DFT results

Within RPBE, a (110)-oriented film of AlCo (~8 Å thick) is found to have a near-Fermi-level density of states (DOS, window half-width ≈ 0.2 eV) of 0.698 states/eV per atom. Within DFT (PBEsol), CuAl₂ (No. 10) is found to have a near-Fermi-level density of states (DOS, window half-width ≈ 0.2 eV) of 0.289 states/eV per atom. an α-Co(0001) slab (12.1 Å thick layer) was studied in LDA (VWN), where its near-Fermi-level density of states (DOS, window half-width ≈ 0.2 eV) equals 0.913 states/eV per atom, its DOS spin polarization near EF equals -64.25 % and its maximum local spin moment equals 1.736 Bohr magnetons. Within DFT (PBE), the (100) surface of PbSi2Ge3 (I-4m2) (4.1 Å film) is found to have a near-Fermi-level density of states (DOS, window half-width ≈ 0.2 eV) of 0.544 states/eV per atom. ordered InP₀.₅Sb₀.₅ (No. 160) was studied in DFT (PBEsol) (remark: doubtful), where its near-Fermi-level density of states (DOS, window half-width ≈ 0.2 eV) equals 0.046 states/eV per atom. An isolated sheet of Pb₃SiC₂ (No. 156) (thickness of 2 layers) was studied in DFT (LDA), where its near-Fermi-level density of states (DOS, window half-width ≈ 0.2 eV) equals 0.304 states/eV per atom. Within DFT (PBE), Pb₂CGe (No. 160) is found to have a near-Fermi-level density of states (DOS, window half-width ≈ 0.2 eV) of 0.273 states/eV per atom and an average electron speed at the Fermi level of 5.456 10⁵ m/s. Within DFT (r2SCAN), a bcc In(001) slab (9.5 Å thick layer) (remark: doubtful) is found to have a near-Fermi-level density of states (DOS, window half-width ≈ 0.2 eV) of 0.398 states/eV per atom. NbSe₂ (No. 194) was studied in DFT (PBEsol), where its near-Fermi-level density of states (DOS, window half-width ≈ 0.2 eV) equals 0.833 states/eV per atom. a C49 TiSi₂(001) slab (3.6 Å thick layer) was studied in DFT (LDA), where its near-Fermi-level density of states (DOS, window half-width ≈ 0.2 eV) equals 0.758 states/eV per atom. Au₂La (No. 191) was studied in LDA (VWN), where its near-Fermi-level density of states (DOS, window half-width ≈ 0.2 eV) equals 0.803 states/eV per atom and its average electron speed at the Fermi level equals 4.567 10⁵ m/s. Within DFT (LDA), a Sn₂CuAu(010) slab (No. 44) (15.7 Å thick layer) is found to have a near-Fermi-level density of states (DOS, window half-width ≈ 0.2 eV) of 0.494 states/eV per atom. a NiCoNbSi₂(100) slab (No. 119) (7.1 Å thick layer) was studied in DFT (PBEsol), where its near-Fermi-level density of states (DOS, window half-width ≈ 0.2 eV) equals 0.921 states/eV per atom. Within rSCAN, the (110) surface of Ga2Cu (Fm-3m) (10.2 Å film) is found to have a near-Fermi-level density of states (DOS, window half-width ≈ 0.2 eV) of 0.302 states/eV per atom. The (110) surface of B2 CoFe (Pm-3m) (6.0 Å film) was studied in DFT (PBE), where its near-Fermi-level density of states (DOS, window half-width ≈ 0.2 eV) equals 0.763 states/eV per atom, its DOS spin polarization near EF equals -47.30 % and its maximum local spin moment equals 2.898 Bohr magnetons. a BiAlNi₂(100) slab (No. 31) (5.9 Å thick layer) was studied in DFT (PBE), where its near-Fermi-level density of states (DOS, window half-width ≈ 0.2 eV) equals 0.630 states/eV per atom. The (110) surface of MnCo3 (Pmmm) (8.1 Å film) was studied in vdW-DF, where its near-Fermi-level density of states (DOS, window half-width ≈ 0.2 eV) equals 1.382 states/eV per atom, its DOS spin polarization near EF equals -27.35 % and its maximum local spin moment equals 3.775 Bohr magnetons. Within DFT (PBE), TiTaSi₂ (No. 166) is found to have a near-Fermi-level density of states (DOS, window half-width ≈ 0.2 eV) of 0.597 states/eV per atom and an average electron speed at the Fermi level of 4.070 10⁵ m/s. An isolated sheet of GeSe₂ (No. 164) (thickness of 2 layers) was studied in optB86b-vdW, where its near-Fermi-level density of states (DOS, window half-width ≈ 0.2 eV) equals 0.276 states/eV per atom. A (001) film of CuAsS (about 11 Å thick, with Ag for the outermost As) was studied in DFT (r2SCAN) (remark: doubtful), where its near-Fermi-level density of states (DOS, window half-width ≈ 0.2 eV) equals 0.070 states/eV per atom. Within DFT (LDA), an ordered Ta₀.₅Nb₁.₅VC₃(100) slab (No. 12) (13.8 Å thick layer) is found to have a near-Fermi-level density of states (DOS, window half-width ≈ 0.2 eV) of 0.461 states/eV per atom. Within DFT (LDA), the (001) surface of LaNiBN (P4/nmm) (22.1 Å film) is found to have a near-Fermi-level density of states (DOS, window half-width ≈ 0.2 eV) of 0.478 states/eV per atom. Within DFT (PBEsol), a (001)-oriented film of NiSi (thickness of about 11 Å, with substitution of the outermost Ni by Co) is found to have a near-Fermi-level density of states (DOS, window half-width ≈ 0.2 eV) of 0.361 states/eV per atom. a TaCs₂Cl₆(111) slab (No. 225) (12.3 Å thick layer) was studied in DFT (PBE), where its near-Fermi-level density of states (DOS, window half-width ≈ 0.2 eV) equals 1.044 states/eV per atom.